At the PBEsol level, ordered Sn0.5Ge0.5 (Pmma, orthorhombic) (+0.8% uniaxial strain parallel to [100]) (remark: doubtful) shows a density of states within about 0.2 eV of the Fermi energy of 0.102 states/eV per atom.
According to PBEsol, CaF2-type PtAl2 (under biaxial strain of +2% in the (001) plane) has a lowest optical phonon frequency at Γ (imaginary shown as negative) of 230.1 1/cm.